Simulation summary

Ba(XeF2)5(AsF6)2 in No. 69
functional: r2SCAN shifted to the HSE06 gap
direct absorption edge (α = 1 μm⁻¹): 5.41 eV
calculated absorption onset relative to the band gap: 0.79 eV
direct absorption edge (α = 10 μm⁻¹): 6.61 eV
α at 589 nm (direct transitions only): 0.00 per μm
photovoltaic efficiency limit of a 0.5 μm film from direct optical transitions: 0.0 %

Ni2NbBO6 in No. 62
functional: r2SCAN+U shifted to the HSE06 gap
direct absorption edge (α = 1 μm⁻¹): 4.43 eV
calculated absorption onset relative to the band gap: 0.02 eV
direct absorption edge (α = 10 μm⁻¹): 4.63 eV
α at 589 nm (direct transitions only): 0.00 per μm
photovoltaic efficiency limit of a 0.5 μm film from direct optical transitions: 0.0 %

Lu7YO12 in No. 24
functional: r2SCAN shifted to the HSE06 gap
direct absorption edge (α = 1 μm⁻¹): 5.41 eV
calculated absorption onset relative to the band gap: 0.04 eV
direct absorption edge (α = 10 μm⁻¹): 6.55 eV
α at 589 nm (direct transitions only): 0.00 per μm
photovoltaic efficiency limit of a 0.5 μm film from direct optical transitions: 0.0 %

RbBiCu2F8 in No. 97
functional: r2SCAN shifted to the HSE06 gap
direct absorption edge (α = 1 μm⁻¹): 4.93 eV
calculated absorption onset relative to the band gap: 0.21 eV
direct absorption edge (α = 10 μm⁻¹): 4.94 eV
α at 589 nm (direct transitions only): 0.00 per μm
photovoltaic efficiency limit of a 0.5 μm film from direct optical transitions: 0.0 %

BaBe(AsO4)F in No. 9
functional: r2SCAN shifted to the HSE06 gap
direct absorption edge (α = 1 μm⁻¹): 7.06 eV
calculated absorption onset relative to the band gap: 0.40 eV
direct absorption edge (α = 10 μm⁻¹): 7.53 eV
α at 589 nm (direct transitions only): 0.00 per μm
photovoltaic efficiency limit of a 0.5 μm film from direct optical transitions: 0.0 %

K2Ga4O7 in No. 162
functional: r2SCAN shifted to the HSE06 gap
direct absorption edge (α = 1 μm⁻¹): 5.00 eV
calculated absorption onset relative to the band gap: 0.11 eV
direct absorption edge (α = 10 μm⁻¹): 5.61 eV
α at 589 nm (direct transitions only): 0.00 per μm
photovoltaic efficiency limit of a 0.5 μm film from direct optical transitions: 0.0 %

C9H4Cl6O4 in No. 4
functional: r2SCAN+rVV10 shifted to the HSE06 gap
direct absorption edge (α = 1 μm⁻¹): 4.95 eV
calculated absorption onset relative to the band gap: 0.01 eV
direct absorption edge (α = 10 μm⁻¹): 5.04 eV
α at 589 nm (direct transitions only): 0.00 per μm
photovoltaic efficiency limit of a 0.5 μm film from direct optical transitions: 0.0 %

Ca2B8O15 in No. 2
functional: r2SCAN shifted to the HSE06 gap
direct absorption edge (α = 1 μm⁻¹): 3.38 eV
calculated absorption onset relative to the band gap: 0.01 eV
direct absorption edge (α = 10 μm⁻¹): 4.01 eV
α at 589 nm (direct transitions only): 0.00 per μm
photovoltaic efficiency limit of a 0.5 μm film from direct optical transitions: 1.7 %

Pu(PO4)F in No. 62
functional: r2SCAN shifted to the HSE06 gap
direct absorption edge (α = 1 μm⁻¹): 3.08 eV
calculated absorption onset relative to the band gap: 0.16 eV
direct absorption edge (α = 10 μm⁻¹): 3.36 eV
α at 589 nm (direct transitions only): 0.00 per μm
photovoltaic efficiency limit of a 0.5 μm film from direct optical transitions: 3.7 %

Y2O2(CO3) in C2/c
functional: r2SCAN shifted to the HSE06 gap
direct absorption edge (α = 1 μm⁻¹): 6.57 eV
calculated absorption onset relative to the band gap: 0.40 eV
direct absorption edge (α = 10 μm⁻¹): 7.24 eV
α at 589 nm (direct transitions only): 0.00 per μm
photovoltaic efficiency limit of a 0.5 μm film from direct optical transitions: 0.0 %

MoOF in No. 156
functional: r2SCAN+U+rVV10 shifted to the HSE06 gap
direct absorption edge (α = 1 μm⁻¹): 3.06 eV
calculated absorption onset relative to the band gap: 0.02 eV
direct absorption edge (α = 10 μm⁻¹): 3.14 eV
α at 589 nm (direct transitions only): 0.00 per μm
photovoltaic efficiency limit of a 0.5 μm film from direct optical transitions: 3.9 %

CsKSnF6 in No. 149
functional: r2SCAN shifted to the HSE06 gap
direct absorption edge (α = 1 μm⁻¹): 8.28 eV
calculated absorption onset relative to the band gap: 0.45 eV
direct absorption edge (α = 10 μm⁻¹): 8.62 eV
α at 589 nm (direct transitions only): 0.00 per μm
photovoltaic efficiency limit of a 0.5 μm film from direct optical transitions: 0.0 %

KNaThBr6 in No. 163
functional: r2SCAN+rVV10 shifted to the HSE06 gap
direct absorption edge (α = 1 μm⁻¹): 5.77 eV
calculated absorption onset relative to the band gap: 0.09 eV
direct absorption edge (α = 10 μm⁻¹): 5.82 eV
α at 589 nm (direct transitions only): 0.00 per μm
photovoltaic efficiency limit of a 0.5 μm film from direct optical transitions: 0.0 %

Nd3ScO6 in R-3
functional: r2SCAN shifted to the HSE06 gap
remark: 4f levels left out
direct absorption edge (α = 1 μm⁻¹): 5.95 eV
calculated absorption onset relative to the band gap: 0.17 eV
direct absorption edge (α = 10 μm⁻¹): 6.05 eV
α at 589 nm (direct transitions only): 0.00 per μm
photovoltaic efficiency limit of a 0.5 μm film from direct optical transitions: 0.0 %

Cu3ZnF8 in No. 1
functional: r2SCAN shifted to the HSE06 gap
direct absorption edge (α = 1 μm⁻¹): 4.29 eV
calculated absorption onset relative to the band gap: 0.03 eV
direct absorption edge (α = 10 μm⁻¹): 4.30 eV
α at 589 nm (direct transitions only): 0.00 per μm
photovoltaic efficiency limit of a 0.5 μm film from direct optical transitions: 0.0 %

GdSI in No. 59
functional: r2SCAN+rVV10 shifted to the HSE06 gap
direct absorption edge (α = 1 μm⁻¹): 3.73 eV
calculated absorption onset relative to the band gap: 0.20 eV
direct absorption edge (α = 10 μm⁻¹): 3.87 eV
α at 589 nm (direct transitions only): 0.00 per μm
photovoltaic efficiency limit of a 0.5 μm film from direct optical transitions: 0.5 %